Simulation summary

HfVO4 (space group Cmmm), (010) surface, 6.7 Å film
functional: DFT (PBE)
work function: 5.15 eV

monoclinic ordered Sc0.5Al0.5N (space group Cm)
functional: PET-OMAD-S (machine-learned potential)
remark: doubtful: the cell and its end members may not have kept one structure
energy of mixing from AlN and ScN in the P63mc structure: 111.7 meV/atom

hexagonal ordered Hf0.5Zr0.5N (space group P-6m2), (11-20) slab, 7.9 Å film
functional: optB88-vdW
remark: doubtful: it includes the strain energy of another functional's geometry
surface energy: 2.83 J/m2

CdMnZnTe3 (space group Imm2), (010) surface, 4.4 Å film
functional: DFT (PBEsol)
electron affinity: 4.07 eV